{"formula": "In-Ga-Zn oxide (amorphous, 1:1:2 metal atomic ratio)", "case": "O atom (neighbours Ga at 1.89 Å (which has 4 O), Zn at 1.93 Å (3 O), Zn at 2.02 Å (4 O), In at 2.59 Å (6 O); 3.14 Å from the defect) at an O vacancy holding one H (charge 0; as H on metal; the missing O was bonded to 3 In and 1 Zn; nearest metals Zn at 1.9 Å, In at 2.0 Å, In at 2.3 Å, In at 2.6 Å and Zn at 3.7 Å)", "xc": "HSE06 on r2SCAN geometries", "remark": "a learned potential made the glass; it may ionize in a larger cell; this form is never the stable one in HSE06", "s-orbital spin population in the atom's PAW sphere [electrons]": 0.012, "p spin population ρ_p inside the atom's PAW sphere [electrons]": 0.042}
{"formula": "amorphous gallium zinc oxide with an atomic Ga:Zn ratio of 1:2", "case": "Zn atom (neighbours O at 1.90, 1.93 and 1.99 Å; H at 1.71 Å; nearest metal Zn at 2.90 Å; 1.71 Å from the defect) at an O vacancy holding one H (charge 0; as H on metal; the missing O was bonded to 1 Ga and 2 Zn; nearest metals Zn at 1.7 Å, Ga at 1.9 Å, Zn at 2.3 Å, Zn at 3.2 Å and Zn at 3.4 Å)", "xc": "LAK on r2SCAN geometries", "remark": "a learned potential made the glass; it may ionize in a larger cell; this form is never the stable one in HSE06", "s-orbital spin population in the atom's PAW sphere [electrons]": 0.010, "p spin population ρ_p inside the atom's PAW sphere [electrons]": 0.015, "on-site d spin population (PAW sphere) [electrons]": 0.008}
{"formula": "a-In₂O₃", "case": "O atom (neighbours In at 2.10 Å (which has 4 O), In at 2.14 Å (6 O), In at 2.17 Å (5 O), In at 2.52 Å (6 O); 2.51 Å from the defect) at an O vacancy with one H 3.3 Å away (charge 0; as H on metal; the missing O was bonded to 3 In; the metals nearest to the vacant site are In at 1.6 Å, In at 2.1 Å, In at 2.4 Å, In at 3.1 Å and In at 3.8 Å)", "xc": "HSE06 on r2SCAN geometries", "remark": "a learned potential made the glass; this form is never the stable one in HSE06", "s-orbital spin population in the atom's PAW sphere [electrons]": 0.008, "p spin population ρ_p inside the atom's PAW sphere [electrons]": 0.055}
{"formula": "amorphous indium gallium oxide with an atomic In:Ga ratio of 2:1", "case": "Ga atom (neighbours O at 1.81, 1.89 and 1.90 Å; H at 1.61 Å; nearest metal In at 3.02 Å; 1.61 Å from the defect) at an O vacancy holding one H (charge 0; as H on metal; the missing O was bonded to 2 In and 2 Ga; nearest metals In at 1.8 Å, Ga at 2.1 Å, In at 2.5 Å, Ga at 2.9 Å and In at 3.0 Å)", "xc": "LAK on r2SCAN geometries", "remark": "a learned potential made the glass; it may ionize in a larger cell; this form is never the stable one in HSE06", "s-orbital spin population in the atom's PAW sphere [electrons]": 0.017, "p spin population ρ_p inside the atom's PAW sphere [electrons]": 0.028, "on-site d spin population (PAW sphere) [electrons]": 0.003}
{"formula": "a-InGaZnO₄ cooled at a rate of 3 × 10¹² K/s", "case": "O atom (neighbours In at 2.18 Å (which has 5 O), In at 2.23 Å (4 O), In at 2.23 Å (5 O), In at 2.25 Å (6 O); 2.77 Å from the defect) at an O vacancy holding one H (charge 0; as H on metal; the missing O was bonded to 2 In and 1 Zn; nearest metals In at 1.9 Å, In at 2.1 Å, Zn at 2.1 Å, Ga at 3.3 Å and Zn at 3.4 Å)", "xc": "r²SCAN", "remark": "a learned potential made the glass; it may ionize in a larger cell; this form is never the stable one in HSE06", "s-orbital spin population in the atom's PAW sphere [electrons]": 0.015, "p spin population ρ_p inside the atom's PAW sphere [electrons]": 0.066}
{"formula": "amorphous In-Zn oxide (In:Zn = 1:1)", "case": "Zn atom (neighbours O at 1.87 and 1.91 Å; H at 1.66 Å; nearest metal Zn at 2.78 Å; 1.66 Å from the defect) at an O vacancy holding one H (charge 0; as H on metal; the missing O was bonded to 1 In and 2 Zn; nearest metals Zn at 1.8 Å, Zn at 1.9 Å, In at 2.7 Å, Zn at 3.2 Å and Zn at 3.7 Å)", "xc": "r²SCAN", "remark": "a learned potential made the glass; this form is never the stable one in HSE06", "s-orbital spin population in the atom's PAW sphere [electrons]": 0.000, "p spin population ρ_p inside the atom's PAW sphere [electrons]": 0.012, "on-site d spin population (PAW sphere) [electrons]": 0.012}
{"formula": "In-Ga-Zn oxide (amorphous, 4:1:1 metal atomic ratio)", "case": "O atom (neighbours Ga at 1.85 Å (which has 4 O), Zn at 2.00 Å (5 O), In at 2.24 Å (5 O); 2.35 Å from the defect) at an O vacancy with one H 4.0 Å away (charge 0; as H on metal; the missing O was bonded to 3 In and 1 Ga; the metals nearest to the vacant site are In at 1.8 Å, In at 1.9 Å, In at 2.5 Å, In at 3.3 Å and In at 3.4 Å)", "xc": "LAK on r2SCAN geometries", "remark": "a learned potential made the glass; it may ionize in a larger cell; this form is never the stable one in HSE06", "s-orbital spin population in the atom's PAW sphere [electrons]": 0.007, "p spin population ρ_p inside the atom's PAW sphere [electrons]": 0.062}
{"formula": "amorphous In-Ga-Zn oxide (In:Ga:Zn = 1:1:4)", "case": "O atom (neighbours Zn at 1.89 Å (which has 3 O), Zn at 1.95 Å (4 O), Zn at 1.99 Å (4 O), Zn at 2.19 Å (4 O); 2.89 Å from the defect) at an O vacancy with one H 2.2 Å away (charge 0; as H on metal; the missing O was bonded to 4 Zn; the metals nearest to the vacant site are Zn at 1.5 Å, Zn at 2.3 Å, Zn at 2.9 Å, Zn at 3.1 Å and Zn at 3.2 Å)", "xc": "HSE06 on r2SCAN geometries", "remark": "a learned potential made the glass; it may ionize in a larger cell; this form is never the stable one in HSE06", "s-orbital spin population in the atom's PAW sphere [electrons]": 0.006, "p spin population ρ_p inside the atom's PAW sphere [electrons]": 0.036}
{"formula": "amorphous gallium zinc oxide with an atomic Ga:Zn ratio of 2:1", "case": "Ga atom (neighbours O at 1.81, 1.83, 1.86 and 1.87 Å; nearest metal Zn at 3.13 Å; 6.2 Å from the defect) at an O vacancy holding one H (charge 0; as H on metal; the missing O was bonded to 2 Ga and 1 Zn; nearest metals Ga at 1.8 Å, Ga at 1.8 Å, Zn at 2.2 Å, Ga at 3.0 Å and Zn at 3.1 Å)", "xc": "LAK on r2SCAN geometries", "remark": "a learned potential made the glass; this form is never the stable one in HSE06", "s-orbital spin population in the atom's PAW sphere [electrons]": 0.002, "p spin population ρ_p inside the atom's PAW sphere [electrons]": 0.002, "on-site d spin population (PAW sphere) [electrons]": 0.000}
{"formula": "amorphous indium zinc oxide with an atomic In:Zn ratio of 1:3", "case": "Zn atom (neighbours O at 1.88, 1.90 and 1.96 Å; nearest metal Zn at 2.58 Å; 2.14 Å from the defect) with the most spin in its sphere at an O vacancy holding one H (charge 0; as H on metal; the missing O was bonded to 1 In and 3 Zn; nearest metals Zn at 1.6 Å, In at 2.1 Å, Zn at 2.1 Å, Zn at 2.1 Å and Zn at 3.1 Å)", "xc": "r²SCAN", "remark": "a learned potential made the glass; it may ionize in a larger cell; this form is never the stable one in HSE06", "s-orbital spin population in the atom's PAW sphere [electrons]": 0.031, "p spin population ρ_p inside the atom's PAW sphere [electrons]": 0.047, "on-site d spin population (PAW sphere) [electrons]": 0.012}
{"formula": "amorphous gallium zinc oxide with an atomic Ga:Zn ratio of 5:1", "case": "Ga atom (neighbours O at 1.87, 1.88 and 1.91 Å; nearest metal Zn at 2.96 Å; 1.92 Å from the defect) with the most spin in its sphere at an O vacancy holding one H (charge 0; as H on metal; the missing O was bonded to 2 Ga and 2 Zn; nearest metals Zn at 1.8 Å, Ga at 1.9 Å, Ga at 2.0 Å, Zn at 2.2 Å and Ga at 3.3 Å)", "xc": "HSE06 on r2SCAN geometries", "remark": "a learned potential made the glass; it may ionize in a larger cell; this form is never the stable one in HSE06", "s-orbital spin population in the atom's PAW sphere [electrons]": 0.202, "p spin population ρ_p inside the atom's PAW sphere [electrons]": 0.121, "on-site d spin population (PAW sphere) [electrons]": 0.006}
{"formula": "amorphous In-Ga-Zn oxide (In:Ga:Zn = 1:4:1)", "case": "Ga atom (neighbours O at 1.84, 1.86 and 1.87 Å; nearest metal Zn at 2.92 Å; 1.92 Å from the defect) with the most spin in its sphere at an O vacancy holding one H (charge 0; as H on metal; the missing O was bonded to 1 In and 2 Ga; nearest metals Ga at 1.7 Å, Ga at 1.9 Å, In at 2.4 Å, Ga at 3.4 Å and Zn at 3.5 Å)", "xc": "HSE06 on r2SCAN geometries", "remark": "a learned potential made the glass; it may ionize in a larger cell; this form is never the stable one in HSE06", "s-orbital spin population in the atom's PAW sphere [electrons]": 0.158, "p spin population ρ_p inside the atom's PAW sphere [electrons]": 0.124, "on-site d spin population (PAW sphere) [electrons]": 0.005}
{"formula": "amorphous gallium zinc oxide with an atomic Ga:Zn ratio of 1:1", "case": "O atom (neighbours Ga at 1.85 Å (which has 4 O), Ga at 1.89 Å (3 O), Ga at 1.97 Å (5 O); 2.77 Å from the defect) at an O vacancy holding one H (charge 0; as H on metal; the missing O was bonded to 3 Ga; nearest metals Ga at 1.6 Å, Ga at 2.0 Å, Ga at 2.1 Å, Zn at 3.2 Å and Zn at 3.3 Å)", "xc": "HSE06 on r2SCAN geometries", "remark": "a learned potential made the glass; it may ionize in a larger cell; this form is never the stable one in HSE06", "s-orbital spin population in the atom's PAW sphere [electrons]": 0.009, "p spin population ρ_p inside the atom's PAW sphere [electrons]": 0.067}
{"formula": "amorphous indium zinc oxide with an atomic In:Zn ratio of 1:2", "case": "O atom (neighbours In at 2.10 Å (which has 4 O), Zn at 2.10 Å (4 O), In at 2.14 Å (5 O), In at 2.59 Å (5 O); 2.38 Å from the defect) at an O vacancy with one H 2.4 Å away (charge 0; as H on metal; the missing O was bonded to 2 In and 1 Zn; the metals nearest to the vacant site are In at 1.8 Å, Zn at 1.8 Å, In at 2.4 Å, In at 3.1 Å and Zn at 3.7 Å)", "xc": "r²SCAN", "remark": "a learned potential made the glass; this form is never the stable one in HSE06", "s-orbital spin population in the atom's PAW sphere [electrons]": 0.005, "p spin population ρ_p inside the atom's PAW sphere [electrons]": 0.044}
{"formula": "In-Ga-Zn oxide (amorphous, 3:1:1 metal atomic ratio)", "case": "Zn atom (neighbours O at 1.94, 1.99 and 2.00 Å; H at 1.74 Å; nearest metal In at 2.85 Å; 1.74 Å from the defect) at an O vacancy holding one H (charge 0; as H on metal; the missing O was bonded to 2 In and 1 Zn; nearest metals In at 1.9 Å, Zn at 2.0 Å, In at 2.5 Å, Ga at 3.3 Å and In at 3.5 Å)", "xc": "LAK on r2SCAN geometries", "remark": "a learned potential made the glass; it may ionize in a larger cell; this form is never the stable one in HSE06", "s-orbital spin population in the atom's PAW sphere [electrons]": -0.003, "p spin population ρ_p inside the atom's PAW sphere [electrons]": 0.006, "on-site d spin population (PAW sphere) [electrons]": 0.015}
{"formula": "In-Ga-Zn oxide (amorphous, 2:1:1 metal atomic ratio)", "case": "O atom (neighbours Ga at 1.83 Å (which has 3 O), Zn at 1.99 Å (4 O), In at 2.18 Å (6 O); 3.35 Å from the defect) at an O vacancy with one H 3.2 Å away (charge 0; as H on metal; the missing O was bonded to 2 Ga and 1 Zn; the metals nearest to the vacant site are Ga at 1.8 Å, In at 1.9 Å, Zn at 1.9 Å, Ga at 3.2 Å and Ga at 3.3 Å)", "xc": "HSE06 on r2SCAN geometries", "remark": "a learned potential made the glass; this form is never the stable one in HSE06", "s-orbital spin population in the atom's PAW sphere [electrons]": 0.005, "p spin population ρ_p inside the atom's PAW sphere [electrons]": 0.060}
{"formula": "In-Ga-Zn oxide (amorphous, 1:2:1 metal atomic ratio)", "case": "H atom (neighbours Ga at 1.58 Å (which has 3 O); nearest O at 2.45 and 2.64 Å) at an O vacancy with one H 2.0 Å away (charge 0; as H on metal; the missing O was bonded to 2 Ga and 1 Zn; the metals nearest to the vacant site are Ga at 1.6 Å, Zn at 2.1 Å, Ga at 2.3 Å, Ga at 3.1 Å and Zn at 3.1 Å)", "xc": "r²SCAN", "remark": "a learned potential made the glass; this form is never the stable one in HSE06", "s-orbital spin population in the atom's PAW sphere [electrons]": 0.010}
{"formula": "amorphous In-Ga-Zn oxide (In:Ga:Zn = 2:1:3)", "case": "O atom (neighbours Zn at 1.85 Å (which has 3 O), Zn at 1.92 Å (4 O), In at 2.09 Å (5 O); 2.56 Å from the defect) at an O vacancy with one H 3.0 Å away (charge 0; as H on metal; the missing O was bonded to 2 In and 2 Zn; the metals nearest to the vacant site are In at 1.8 Å, Zn at 2.1 Å, Zn at 2.1 Å, Zn at 2.5 Å and Zn at 3.4 Å)", "xc": "HSE06 on r2SCAN geometries", "remark": "a learned potential made the glass; the structure isn't a minimum in HSE06; this form is never the stable one in HSE06", "s-orbital spin population in the atom's PAW sphere [electrons]": 0.005, "p spin population ρ_p inside the atom's PAW sphere [electrons]": 0.038}
{"formula": "In-Ga-Zn oxide (amorphous, 4:2:3 metal atomic ratio)", "case": "O atom (neighbours Zn at 1.89 Å (which has 4 O), In at 2.20 Å (3 O), In at 2.21 Å (6 O), In at 2.25 Å (6 O); 3.64 Å from the defect) at an O vacancy holding one H (charge 0; as H on metal; the missing O was bonded to 2 In and 1 Zn; nearest metals Zn at 1.9 Å, In at 1.9 Å, In at 2.9 Å, In at 2.9 Å and Ga at 3.2 Å)", "xc": "LAK on r2SCAN geometries", "remark": "a learned potential made the glass; this form is never the stable one in HSE06", "s-orbital spin population in the atom's PAW sphere [electrons]": 0.006, "p spin population ρ_p inside the atom's PAW sphere [electrons]": 0.080}
{"formula": "amorphous indium zinc oxide with an atomic In:Zn ratio of 2:1", "case": "O atom (neighbours Zn at 1.94 Å (which has 4 O), In at 2.05 Å (3 O), In at 2.14 Å (5 O); 4.84 Å from the defect) at an O vacancy holding one H (charge 0; as H on metal; the missing O was bonded to 2 In and 2 Zn; nearest metals Zn at 1.8 Å, Zn at 2.1 Å, In at 2.5 Å, In at 2.8 Å and In at 3.1 Å)", "xc": "LAK on r2SCAN geometries", "remark": "a learned potential made the glass; it may ionize in a larger cell; this form is never the stable one in HSE06", "s-orbital spin population in the atom's PAW sphere [electrons]": 0.007, "p spin population ρ_p inside the atom's PAW sphere [electrons]": 0.062}
{"formula": "In-Ga-Zn oxide (amorphous, 2:3:1 metal atomic ratio)", "case": "Ga atom (neighbours O at 1.81, 1.85 and 1.85 Å; nearest metal In at 2.97 Å; 1.63 Å from the defect) at an O vacancy with one H 2.3 Å away (charge 0; as H on metal; the missing O was bonded to 2 In and 1 Ga; the metals nearest to the vacant site are Ga at 1.6 Å, In at 1.9 Å, In at 3.3 Å, In at 3.4 Å and Ga at 3.6 Å)", "xc": "LAK on r2SCAN geometries", "remark": "a learned potential made the glass; this form is never the stable one in HSE06", "s-orbital spin population in the atom's PAW sphere [electrons]": 0.051, "p spin population ρ_p inside the atom's PAW sphere [electrons]": 0.076, "on-site d spin population (PAW sphere) [electrons]": 0.016}
{"formula": "amorphous In-Ga oxide (In:Ga = 1:5)", "case": "Ga atom (neighbours O at 1.84, 1.85, 1.90 and 1.91 Å; nearest metal Ga at 3.07 Å; 3.9 Å from the defect) at an O vacancy holding one H (charge 0; as H on metal; the missing O was bonded to 1 In and 2 Ga; nearest metals Ga at 1.8 Å, Ga at 2.2 Å, In at 2.2 Å, Ga at 2.9 Å and Ga at 3.3 Å)", "xc": "LAK on r2SCAN geometries", "remark": "a learned potential made the glass; it may ionize in a larger cell; this form is never the stable one in HSE06", "s-orbital spin population in the atom's PAW sphere [electrons]": 0.005, "p spin population ρ_p inside the atom's PAW sphere [electrons]": 0.005, "on-site d spin population (PAW sphere) [electrons]": 0.007}
{"formula": "amorphous In-Ga-Zn oxide (In:Ga:Zn = 1:3:2)", "case": "H atom (neighbours Ga at 1.67 Å (which has 3 O), Zn at 1.75 Å (3 O); nearest O at 2.79 and 2.94 Å) at an O vacancy holding one H (charge 0; as H on metal; the missing O was bonded to 2 Ga and 1 Zn; nearest metals Ga at 2.0 Å, Zn at 2.0 Å, Ga at 2.1 Å, Ga at 3.4 Å and Zn at 3.9 Å)", "xc": "r²SCAN", "remark": "a learned potential made the glass; this form is never the stable one in HSE06", "s-orbital spin population in the atom's PAW sphere [electrons]": 0.013}
{"formula": "In-Ga-Zn oxide (amorphous, 1:3:6 metal atomic ratio)", "case": "Zn atom (neighbours O at 1.89, 1.95, 1.97 and 2.00 Å; nearest metal Ga at 3.10 Å; 3.9 Å from the defect) at an O vacancy holding one H (charge 0; as H on metal; the missing O was bonded to 4 Zn; nearest metals Zn at 1.8 Å, Zn at 2.2 Å, Zn at 2.8 Å, Zn at 2.9 Å and In at 3.4 Å)", "xc": "LAK on r2SCAN geometries", "remark": "a learned potential made the glass; it may ionize in a larger cell; this form is never the stable one in HSE06", "s-orbital spin population in the atom's PAW sphere [electrons]": 0.003, "p spin population ρ_p inside the atom's PAW sphere [electrons]": 0.003, "on-site d spin population (PAW sphere) [electrons]": 0.001}
{"formula": "amorphous indium gallium oxide with an atomic In:Ga ratio of 1:2", "case": "In atom (neighbours O at 2.12, 2.13, 2.17, 2.19 and 2.22 Å; H at 2.05 Å; nearest metal In at 2.97 Å; 2.05 Å from the defect) at an O vacancy holding one H (charge 0; as H on metal; the missing O was bonded to 2 In and 2 Ga; nearest metals Ga at 1.8 Å, In at 2.0 Å, In at 2.3 Å, Ga at 2.5 Å and Ga at 3.7 Å)", "xc": "r²SCAN", "remark": "a learned potential made the glass; it may ionize in a larger cell; this form is never the stable one in HSE06", "s-orbital spin population in the atom's PAW sphere [electrons]": 0.004, "p spin population ρ_p inside the atom's PAW sphere [electrons]": 0.004, "on-site d spin population (PAW sphere) [electrons]": 0.002}
{"formula": "amorphous indium zinc oxide with an atomic In:Zn ratio of 1:5", "case": "In atom (neighbours O at 2.14, 2.19, 2.23 and 2.42 Å; nearest metal Zn at 3.07 Å; 2.22 Å from the defect) with the most spin in its sphere at an O vacancy holding one H (charge 0; as H on metal; the missing O was bonded to 3 In; nearest metals In at 2.1 Å, In at 2.2 Å, In at 2.8 Å, In at 3.5 Å and Zn at 3.6 Å)", "xc": "HSE06 on r2SCAN geometries", "remark": "a learned potential made the glass; it may ionize in a larger cell; this form is never the stable one in HSE06", "s-orbital spin population in the atom's PAW sphere [electrons]": 0.234, "p spin population ρ_p inside the atom's PAW sphere [electrons]": 0.077, "on-site d spin population (PAW sphere) [electrons]": 0.003}
{"formula": "amorphous In-Ga-Zn oxide (In:Ga:Zn = 10:1:1)", "case": "In atom (neighbours O at 2.11, 2.12, 2.13, 2.21 and 2.21 Å; nearest metal In at 3.21 Å; 4.72 Å from the defect) at an O vacancy holding one H (charge 0; as H on metal; the missing O was bonded to 4 In; nearest metals In at 1.9 Å, In at 2.0 Å, In at 2.5 Å, In at 2.9 Å and In at 4.1 Å)", "xc": "HSE06 on r2SCAN geometries", "remark": "a learned potential made the glass; it may ionize in a larger cell; this form is never the stable one in HSE06", "s-orbital spin population in the atom's PAW sphere [electrons]": 0.002, "p spin population ρ_p inside the atom's PAW sphere [electrons]": 0.001, "on-site d spin population (PAW sphere) [electrons]": 0.001}
{"formula": "In-Ga-Zn oxide (amorphous, 5:1:3 metal atomic ratio)", "case": "Zn atom (neighbours O at 1.91, 1.98, 1.99 and 2.32 Å; nearest metal Ga at 2.91 Å; 4.74 Å from the defect) at an O vacancy with one H 2.4 Å away (charge 0; as H on metal; the missing O was bonded to 2 In, 1 Ga and 1 Zn; the metals nearest to the vacant site are In at 2.0 Å, In at 2.0 Å, In at 2.6 Å, In at 3.3 Å and Ga at 3.5 Å)", "xc": "HSE06 on r2SCAN geometries", "remark": "a learned potential made the glass; the structure isn't a minimum in HSE06; it may ionize in a larger cell; this form is never the stable one in HSE06", "s-orbital spin population in the atom's PAW sphere [electrons]": 0.008, "p spin population ρ_p inside the atom's PAW sphere [electrons]": 0.004, "on-site d spin population (PAW sphere) [electrons]": 0.000}
{"formula": "amorphous In-Zn oxide (In:Zn = 5:1)", "case": "In atom (neighbours O at 2.13, 2.18, 2.18, 2.18, 2.19 and 2.29 Å; nearest metal In at 3.09 Å; 4.64 Å from the defect) at an O vacancy with one H 2.5 Å away (charge 0; as H on metal; the missing O was bonded to 3 In and 1 Zn; the metals nearest to the vacant site are In at 2.0 Å, In at 2.4 Å, In at 2.5 Å, In at 2.5 Å and Zn at 3.7 Å)", "xc": "LAK on r2SCAN geometries", "remark": "a learned potential made the glass; it may ionize in a larger cell; this form is never the stable one in HSE06", "s-orbital spin population in the atom's PAW sphere [electrons]": 0.002, "p spin population ρ_p inside the atom's PAW sphere [electrons]": 0.000, "on-site d spin population (PAW sphere) [electrons]": 0.001}
{"formula": "amorphous indium gallium oxide with an atomic In:Ga ratio of 3:1", "case": "In atom (neighbours O at 2.14, 2.14, 2.16, 2.21, 2.22 and 2.25 Å; nearest metal In at 2.99 Å; 2.77 Å from the defect) at an O vacancy with one H 3.9 Å away (charge 0; as H on metal; the missing O was bonded to 1 In and 2 Ga; the metals nearest to the vacant site are Ga at 1.4 Å, In at 2.2 Å, In at 2.5 Å, In at 2.6 Å and In at 3.6 Å)", "xc": "LAK on r2SCAN geometries", "remark": "a learned potential made the glass; this form is never the stable one in HSE06", "s-orbital spin population in the atom's PAW sphere [electrons]": 0.002, "p spin population ρ_p inside the atom's PAW sphere [electrons]": 0.002, "on-site d spin population (PAW sphere) [electrons]": 0.001}
{"formula": "amorphous gallium zinc oxide with an atomic Ga:Zn ratio of 1:5", "case": "Zn atom (neighbours O at 1.94, 2.03, 2.05 and 2.18 Å; nearest metal Zn at 2.94 Å; 5.17 Å from the defect) at an O vacancy holding one H (charge 0; as H on metal; the missing O was bonded to 2 Ga and 1 Zn; nearest metals Ga at 1.8 Å, Ga at 1.8 Å, Zn at 1.9 Å, Zn at 3.3 Å and Zn at 3.4 Å)", "xc": "LAK on r2SCAN geometries", "remark": "a learned potential made the glass; it may ionize in a larger cell; this form is never the stable one in HSE06", "s-orbital spin population in the atom's PAW sphere [electrons]": 0.002, "p spin population ρ_p inside the atom's PAW sphere [electrons]": 0.002, "on-site d spin population (PAW sphere) [electrons]": 0.002}
{"formula": "In-Ga-Zn oxide (amorphous, 3:2:1 metal atomic ratio)", "case": "O atom (neighbours In at 2.09 Å (which has 4 O), In at 2.10 Å (5 O), In at 2.14 Å (6 O); 2.94 Å from the defect) at an O vacancy with one H 3.3 Å away (charge 0; as H on metal; the missing O was bonded to 1 Ga and 3 Zn; the metals nearest to the vacant site are Ga at 1.7 Å, In at 1.9 Å, Zn at 2.2 Å, Ga at 3.3 Å and In at 3.8 Å)", "xc": "HSE06 on r2SCAN geometries", "remark": "a learned potential made the glass; this form is never the stable one in HSE06", "s-orbital spin population in the atom's PAW sphere [electrons]": 0.008, "p spin population ρ_p inside the atom's PAW sphere [electrons]": 0.061}